| crystal | space group | case | theory | remark | result |
|---|---|---|---|---|---|
| CsAu2F7 | C2/c | (001) surface, 9.4 Å film | HSE | - | calculated minimum vertical band gap 4.153 eV |
| Ca2Mg3Y(110) surface | P4/mmm | 5.4 Å thin film | HSE | doubtful: it includes the strain energy of another functional's geometry | surface energy γ 0.69 J/m^2 |
| KLi2Sb | Pmmn | - | HISS+SOC | - | calculated minimum vertical band gap 1.671 eV; harmonic mean of the directional hole effective masses 0.385 m_e |
| La2ZnGa2 | C2/m | neutral H interstitial, 30-atom cell, from the pure elements | HSE | doubtful: it includes the strain energy of another functional's geometry | formation energy -0.96 eV |